Computed values

r²SCAN + spin-orbit coupling gives Ti4MnRh5 [P4/mmm] an orbital moment per Mn atom (M ∥ c) of 0.012 Bohr magnetons and a Mn orbital moment for magnetization along the a axis of 0.015 Bohr magnetons.
r²SCAN + spin-orbit coupling predicts that Mn2Ni3As [R-3m] has an orbital moment per Mn atom (M ∥ c) of 0.018 Bohr magnetons, an orbital moment per Ni atom (M ∥ c) of 0.025 Bohr magnetons and a Mn orbital moment for magnetization along the a axis of 0.012 Bohr magnetons.
r²SCAN + spin-orbit coupling predicts that NbFeIrGa [F-43m, no. 216] has an orbital moment per Fe atom (M ∥ c) of 0.043 Bohr magnetons, an orbital moment per Ir atom (M ∥ c) of 0.026 Bohr magnetons, a Fe orbital moment for magnetization along the a axis of 0.032 Bohr magnetons and an Ir orbital moment for magnetization along the a axis of 0.006 Bohr magnetons.
r²SCAN + spin-orbit coupling gives FeRhPt [Cmcm, no. 63] an orbital magnetic moment of iron with spins along the b axis of 0.068 Bohr magnetons, an orbital magnetic moment of rhodium with spins along the b axis of 0.051 Bohr magnetons, an orbital magnetic moment of platinum with spins along the b axis of 0.048 Bohr magnetons, a Fe orbital moment for magnetization along the a axis of 0.072 Bohr magnetons, a Rh orbital moment for magnetization along the a axis of 0.041 Bohr magnetons and a Pt orbital moment for magnetization along the a axis of 0.050 Bohr magnetons.
r²SCAN + spin-orbit coupling predicts that MnFe7 [I4/mmm, no. 139] has an orbital moment per Mn atom (M ∥ c) of -0.003 Bohr magnetons and a Mn orbital moment for magnetization along the a axis of -0.002 Bohr magnetons.
r²SCAN + spin-orbit coupling gives Fr4RhO4 [C2/m, no. 12] a mL(Rh) with the spin axis along [−0.79 0 1] of 0.003 Bohr magnetons, a mL(O) with the spin axis along [−0.79 0 1] of 0.010 Bohr magnetons, a mL(Rh) with the spin axis along [0.57 0 1] of 0.103 Bohr magnetons and a mL(O) with the spin axis along [0.57 0 1] of 0.000 Bohr magnetons.
r²SCAN + spin-orbit coupling predicts that MnFe3As4 [Pm] has a mL(Mn) with the spin axis along [1 0 −0.16] of 0.025 Bohr magnetons and an orbital magnetic moment of manganese with spins along the b axis of 0.023 Bohr magnetons.
r²SCAN + spin-orbit coupling gives Nb3V [Fm-3m, no. 225] a μ_orb of V (spins ∥ [1 −1 0]) of -0.060 Bohr magnetons.
r²SCAN + spin-orbit coupling gives MgTi2FeIr2Ga2 [P-4m2, no. 115] an orbital moment per Fe atom (M ∥ c) of 0.075 Bohr magnetons and a Fe orbital moment for magnetization along the a axis of 0.069 Bohr magnetons.
r²SCAN + spin-orbit coupling gives ZrNbMn2 [I4/mmm] an orbital moment per Mn atom (M ∥ c) of -0.002 Bohr magnetons and a Mn orbital moment for magnetization along the a axis of 0.003 Bohr magnetons.
r²SCAN + spin-orbit coupling gives Cu3Mn3S8 [R-3m, no. 166] an orbital moment per Mn atom (M ∥ c) of 0.002 Bohr magnetons and a Mn orbital moment for magnetization along the a axis of 0.002 Bohr magnetons.
r²SCAN + spin-orbit coupling gives FeNi2Pt [P4/mmm, no. 123] an orbital moment per Fe atom (M ∥ c) of 0.075 Bohr magnetons, an orbital moment per Ni atom (M ∥ c) of 0.052 Bohr magnetons, an orbital moment per Pt atom (M ∥ c) of 0.089 Bohr magnetons, a Fe orbital moment for magnetization along the a axis of 0.065 Bohr magnetons, a Ni orbital moment for magnetization along the a axis of 0.034 Bohr magnetons and a Pt orbital moment for magnetization along the a axis of 0.099 Bohr magnetons.